Calculated properties

rhombohedral ZnGeBr$_6$ [R3], free-standing 2D crystal, thickness of 5 layers
functional: PBE+D3(BJ)
cleavage energy E$_{cl}$: 0.2 J m-2

CdSn5O6 [Pmm2], sheet, 1 layer
functional: LDA
cleavage energy E$_{cl}$: 0.6 J m-2

α-MgCl2 [R-3m], sheet, 1 layer
functional: r2SCAN+D3(BJ)
cleavage energy E$_{cl}$: 0.2 J m-2

orthorhombic ordered InTe$_{0.5}$Se$_{0.5}$ [Pmn2$_1$], free-standing 2D crystal, thickness of 2 layers
functional: rev-vdW-DF2
cleavage energy E$_{cl}$: 0.2 J m-2

graphite (C) [P63/mmc], sheet, 3 layers
functional: LDA
remark: doubtful: differences from other cells or methods may come from unequal k-meshes, smearings or other settings
cleavage energy E$_{cl}$: 0.2 J m-2

monoclinic ZrSnSe$_4$ [P2/m], free-standing 2D crystal, layer count 1
functional: PBE+D3(BJ)
cleavage energy E$_{cl}$: 0.4 J m-2

trigonal Ge$_2$Sc$_2$S$_5$ [P-3m1], free-standing 2D crystal, layer count 1
functional: rev-vdW-DF2
cleavage energy E$_{cl}$: 0.3 J m-2

trigonal InGaSSe [P3m1], free-standing 2D crystal, thickness of 2 layers
functional: PBE+D3(BJ)
cleavage energy E$_{cl}$: 0.3 J m-2

hexagonal WS$_2$ [P6$_3$/mmc], free-standing 2D crystal, thickness of 5 layers
functional: PET-OMAD-S+D3(BJ) (machine-learned potential)
cleavage energy E$_{cl}$: 1.0 J m-2

PbTiCl6 [R3], sheet, 1 layer
functional: rev-vdW-DF2
cleavage energy E$_{cl}$: 0.2 J m-2

orthorhombic InVSe$_4$ [Pmn2$_1$], free-standing 2D crystal, thickness of 2 layers
functional: PBE+D3(BJ)
cleavage energy E$_{cl}$: 0.6 J m-2

rhombohedral ordered In$_{0.5}$Ga$_{0.5}$S [R3m], free-standing 2D crystal, thickness of 3 layers
functional: PBE+D3(BJ)
cleavage energy E$_{cl}$: 0.3 J m-2

rhombohedral TiSn$_2$S$_3$Se$_3$ [R3], free-standing 2D crystal, thickness of 2 layers
functional: PBE+D3(BJ)
cleavage energy E$_{cl}$: 0.4 J m-2

β-InSe [P63/mmc], sheet, 3 layers
functional: LDA
cleavage energy E$_{cl}$: 0.2 J m-2

Sb4Se3Te3 [Pm], sheet, 1 layer
functional: MACE-MPA-0+D3(BJ) (machine-learned potential)
cleavage energy E$_{cl}$: 0.5 J m-2

trigonal Pt$_2$S$_2$SeTe [P3m1], free-standing 2D crystal, thickness of 3 layers
functional: PBE+D3(BJ)
cleavage energy E$_{cl}$: 0.8 J m-2

trigonal ZrTe$_2$ [P-3m1], free-standing 2D crystal, thickness of 3 layers
functional: LDA
cleavage energy E$_{cl}$: 0.3 J m-2

monoclinic ordered Hf$_{0.5}$Zr$_{0.5}$S$_2$ [P2$_1$/m], free-standing 2D crystal, thickness of 2 layers
functional: PET-OMat-S+D3(BJ) (machine-learned potential)
cleavage energy E$_{cl}$: 0.4 J m-2

rhombohedral TaS$_2$ [R-3m], free-standing 2D crystal, layer count 1
functional: WC
remark: doubtful: it includes the strain energy of another functional's geometry
cleavage energy E$_{cl}$: 0.2 J m-2

monoclinic ordered In$_{0.5}$Ga$_{0.5}$Te [Pm], free-standing 2D crystal, thickness of 2 layers
functional: PBE+D3(BJ)
cleavage energy E$_{cl}$: 0.3 J m-2

monoclinic ZrSnS$_4$ [P2/m], free-standing 2D crystal, layer count 1
functional: r2SCAN+D3(BJ)
cleavage energy E$_{cl}$: 0.3 J m-2

monoclinic ordered W$_{0.5}$Mo$_{0.5}$Se$_2$ [Cc], free-standing 2D crystal, layer count 1
functional: SevenNet-l3i5+D3(BJ) (machine-learned potential)
cleavage energy E$_{cl}$: 0.6 J m-2

monoclinic ordered GaSe$_{0.25}$S$_{0.75}$ [Cm], free-standing 2D crystal, thickness of 2 layers
functional: PBEsol+D3
cleavage energy E$_{cl}$: 0.4 J m-2

2H-WTe2 [P63/mmc], sheet, 2 layers
functional: LDA
cleavage energy E$_{cl}$: 0.4 J m-2